At the RPBE//r2SCAN+rVV10 level, the reaction LaI2* + Cl* + HI(g) → LaI3* + HCl(g) at a top La atom (originally bonded to 8 Cl) on LaCl3(10-10) facet (1.96 nm² surface cell) (remark: not checked against measurements; a state may be metastable) shows an energy change on ligand uptake of 0.31 eV.
At the DFT (r2SCAN) level, a defect pair of an Al-on-Hf substitution and a S-on-O substitution in monoclinic hafnium dioxide (charge +3, at a 3-fold site of O, C1 symmetry, local vibrational mode: the highest of 2, mainly a stretch of O-S) (remark: its lab check passed, but had no case like this) shows a harmonic frequency of 939 cm⁻¹, a harmonic vibrational wavenumber after ³²S → ³⁴S isotopic substitution at the S atom of the defect of 931 cm⁻¹ and a harmonic wavenumber after ¹⁶O → ¹⁸O isotopic substitution of one oxygen atom 1.56 Å from the defect's sulfur of 903 cm⁻¹.
At the rev-vdW-DF2 level, the dissociation of adsorbed NiCl into adsorbed Ni and Cl on Al-terminated Ni2Al3(10-11) (remark: this method missed its lab check) shows an activation barrier relative to the adsorbed reactant of 0.33 eV.
According to rev-vdW-DF2, Cl* on Ni-terminated delta-Ni2Si(100), axes b < a < c, pre-covered by 7.6 CH3*/nm² (surface cell area 1.05 nm²) (remark: the layer rearranges into a higher form than its reference, and a lower one may exist; the search may have missed a lower arrangement of the layer) has a minimum adsorbate–surface Cl–Ni distance of 2.16 Å.
According to DFT (r2SCAN), a defect pair of a S-on-N substitution and interstitial H in gallium mononitride (ground-state structure at each charge state q) (remark: the pair may not be bound; not checked against measurements) has a relaxation volume for q = +2, EF at the VBM of 17.8 Å3, a relaxation volume for q = +2, EF at the CBM of 29.2 Å3, a strain derivative of the defect formation energy, dE_f/dε, for biaxial tension in the (001) plane, q = +2, EF at the VBM of -366 meV/%, a minimum ∂E_form/∂ε over orientations, uniaxial tension along [100] with lateral relaxation, charge state +2, Fermi level at Ev of -155 meV/% and a formation energy change per unit tensile strain under [100] uniaxial stress, highest value over orientations, q = +2, EF at the valence band maximum of -106 meV/%.
According to LAK on r2SCAN geometries, an O atom (bonded to 1 In and 2 Ga at 1.91 to 2.29 Å) in amorphous phase of In-Ga-Zn-O with 3:2:1 cation stoichiometry (defect-free quenched configuration #4) (remark: such values missed their lab check; a learned potential made the glass; the sign means little, as η is near 1) has a ¹⁷O quadrupole coupling C_Q (eQV_zz/h) of -4.30 MHz.
At the r2SCAN with semicore states level, an O atom (bonded to 4 In at 2.03 to 2.50 Å) in amorphous phase of In-Ga-Zn-O with 10:1:1 cation stoichiometry (defect-free quenched configuration #6) (remark: such values missed their lab check; a learned potential made the glass) shows a ¹⁷O quadrupole coupling C_Q (eQV_zz/h) of -2.88 MHz.
At the r2SCAN+rVV10//rev-vdW-DF2 level, CH3OH adsorbed on Mo(321) with a precoverage of 1.2 C6H6 nm⁻² (surface cell area 1.67 nm²) (remark: the same calculation in rev-vdW-DF2 missed its lab check on clean surfaces; the clean surface's cell may differ in width) shows a shift in adsorption energy vs. the clean surface (positive if weaker) of 0.11 eV.